Computed values

compound & case & theory & remark & result \\
\hline
clean ($\bar{1}$11) surface of monoclinic ZrO$_2$ & recoil ejection of O from the surface, kick 50° from the outward normal at a random open azimuth to the O atom, which has 2 O-Zr bonds to the surface and is outermost, 1.33 nm² cell at 0 K & r2SCAN molecular dynamics & not checked against measurements & estimated kinetic energy remaining in the outward motion of O once free of the surface, given a recoil of 16.78 eV 0.17 eV; estimated kinetic energy remaining in the outward motion of O once free of the surface, given a recoil of 18.59 eV 0.91 eV; estimated kinetic energy remaining in the outward motion of O once free of the surface, given a recoil of 20.99 eV 1.89 eV \\
fluorinated bixbyite In2O3(111), with 3.4 bridging F per nm² & recoil ejection of O from the surface, kick 25° from the outward normal at a random open azimuth to the O atom, which has 3 O-In bonds to the surface and lies 0.63 Å below the highest atom, 1.78 nm² cell at 0 K & r2SCAN molecular dynamics & not checked against measurements & estimated kinetic energy remaining in the outward motion of O once free of the surface, given a recoil of 7.707 eV 0.11 eV; estimated kinetic energy remaining in the outward motion of O once free of the surface, given a recoil of 8.131 eV 0.50 eV; estimated kinetic energy remaining in the outward motion of O once free of the surface, given a recoil of 9.995 eV 2.14 eV \\
O/Al(100) at a coverage of 0.8 atoms/nm² & recoil ejection of O from the surface, kick along the outward normal to the O atom, which has 3 O-Al bonds to the surface and is outermost, 1.27 nm² cell at 0 K & r2SCAN molecular dynamics & not checked against measurements & estimated kinetic energy remaining in the outward motion of O once free of the surface, given a recoil of 9.129 eV 0.58 eV; estimated kinetic energy remaining in the outward motion of O once free of the surface, given a recoil of 10.72 eV 2.62 eV \\